reaction 1/2 [RuCl4]2(g) → Ru(s) + 2 Cl2(g) | ωB97M-V with measured sublimation enthalpies (remark: this method missed its lab check) | reaction enthalpy at 298 K 1.31 eV